Simulation summary

r²SCAN+rVV10 run on Ba3SiS5 (Pnma) finished: max. phonon frequency = 577 cm^-1, highest longitudinal-optic mode frequency at the Brillouin zone centre = 577 cm^-1, centroid of the phonon DOS = 194 cm^-1, equivalent Debye temperature for the first phonon frequency moment = 373 K, largest phonon DOS gap = 146 cm^-1, energy of zero-point lattice vibrations = 36.2 meV/atom
r²SCAN+rVV10 run on NaI·2H2O (P-1) (remark: without LO-TO splitting) finished: top zone-centre optical mode = 3635 cm^-1
r²SCAN + spin-orbit coupling run on Zn2SnGeP4 (I-4) finished: number density of carriers of each sign without doping at 900 K = 1.8e+16 per cm³
PBEsol + spin-orbit coupling run on MgPt5P (P4/mmm) finished: high-energy cut-off of the phonon spectrum = 43 meV
r²SCAN + spin-orbit coupling run on Ag2PbGeS4 (Ama2), free holes (remark: The undoped crystal's own electrons and holes change the coefficient by 10 μV/K or more up to 10¹⁸ per cm³ at 900 K, and the second set's often at heavier doping and lower temperature too. Those values hang on the gap, and on giving electrons and holes the same relaxation time. r2SCAN usually makes a gap too narrow. HSE06 gives these bands a gap of 1.84 eV) finished: Seebeck coefficient at 600 K and a carrier concentration of 1e+18 cm⁻³ = 644 μV/K, Seebeck coefficient at 600 K and a carrier concentration of 1e+19 cm⁻³ = 446 μV/K, Seebeck coefficient at 600 K and a carrier concentration of 1e+20 cm⁻³ = 252 μV/K, Seebeck coefficient at 600 K and a carrier concentration of 1e+21 cm⁻³ = 90 μV/K
r²SCAN+U run on ScWMoO6 (P-31c), calculated at 600 K finished: lattice contribution to the thermal conductivity parallel to a = 5.4 W/(m·K), phonon thermal conductivity along b = 5.4 W/(m·K), κ_lat (c axis) = 5.0 W/(m·K)
r²SCAN run on BaSm2PdO5 (P4/mbm) finished: rms vibrational amplitude of barium in the c direction at 298 K = 0.094 Å, 298 K rms displacement ⟨u_⊥c²⟩^(1/2) of barium atoms = 0.086 Å, rms vibrational amplitude of samarium in the c direction at 298 K = 0.068 Å, 298 K rms displacement ⟨u_⊥c²⟩^(1/2) of samarium atoms = 0.063 Å, rms vibrational amplitude of palladium in the c direction at 298 K = 0.052 Å, 298 K rms displacement ⟨u_⊥c²⟩^(1/2) of palladium atoms = 0.063 Å
r²SCAN + spin-orbit coupling run on LaB2C2 (P4/mbm) (remark: The undoped crystal's own electrons and holes change the coefficient by 10 μV/K or more up to 10²¹ per cm³ at 300 K, up to 10²¹ at 600 K and up to 10²¹ at 900 K, and the second set's often at heavier doping and lower temperature too. Those values, of which some even have their sign reversed, hang on the overlap, and on giving electrons and holes the same relaxation time. r2SCAN can close a real gap) finished: number density of carriers of each sign without doping at room temperature = 3.4e+21 per cm³, number density of carriers of each sign without doping at 600 K = 3.4e+21 per cm³, number density of carriers of each sign without doping at 900 K = 3.5e+21 per cm³
r²SCAN and r²SCAN+rVV10 run on WMoS4 (P-6m2) (remark: signs depend on the cell's orientation) finished: electronic contribution to the Pockels coefficient r22 = 0.21 pm/V
r²SCAN + spin-orbit coupling run on Ge5Te4Se (I4/mmm), free holes (remark: The undoped crystal's own electrons and holes change the coefficient by 10 μV/K or more up to 10¹⁸ per cm³ at 300 K, up to 10¹⁹ at 600 K and up to 10²⁰ at 900 K, and the second set's often at heavier doping and lower temperature too. Those values hang on the gap, and on giving electrons and holes the same relaxation time. r2SCAN usually makes a gap too narrow. HSE06 gives these bands a gap of 0.25 eV) finished: Seebeck coefficient at 900 K and a carrier concentration of 1e+18 cm⁻³ = 80 μV/K, Seebeck coefficient at 900 K and a carrier concentration of 1e+19 cm⁻³ = 94 μV/K, Seebeck coefficient at 900 K and a carrier concentration of 1e+20 cm⁻³ = 160 μV/K, Seebeck coefficient at 900 K and a carrier concentration of 1e+21 cm⁻³ = 88 μV/K
r²SCAN run on WRu3 (P-6m2) finished: ħΩ_p = 7.0 eV, square root of the mean-square Fermi velocity = 0.51 ×10⁶ m/s, N_↑(E_F) + N_↓(E_F) = 1.01 per eV per atom, electron-phonon coupling strength = 0.82, transport EPC parameter = 0.81, phonon energy ħω where cumulative λ_tr(ω) reaches λ_tr/2 = 19 meV
r²SCAN+rVV10 run on AgAlCl5 (C2/c), at 300 K finished: lattice contribution to the thermal conductivity parallel to a = 0.43 W/(m·K), phonon thermal conductivity along b = 0.45 W/(m·K), κ_lat (c axis) = 0.84 W/(m·K)
r²SCAN + spin-orbit coupling run on Ca2PtO4 (Cmmm), CB electrons finished: Seebeck coefficient at 600 K and a carrier concentration of 1e+18 cm⁻³ = -766 μV/K, Seebeck coefficient at 600 K and a carrier concentration of 1e+19 cm⁻³ = -568 μV/K, Seebeck coefficient at 600 K and a carrier concentration of 1e+20 cm⁻³ = -370 μV/K, Seebeck coefficient at 600 K and a carrier concentration of 1e+21 cm⁻³ = -181 μV/K
r²SCAN run on δ-zinc dicyanoaurate finished: static k value = 4.1
r²SCAN run on barium superoxide (P21/c) finished: calculated E_g = 0.66 eV
r²SCAN + spin-orbit coupling run on Li2GeF6 (P42/mnm), holes finished: peak thermoelectric power factor per relaxation time at room temperature = 6.2 ×10¹⁰ W/(m K² s), peak thermoelectric power factor per relaxation time at 600 K = 14 ×10¹⁰ W/(m K² s), peak thermoelectric power factor per relaxation time at 900 K = 17 ×10¹⁰ W/(m K² s)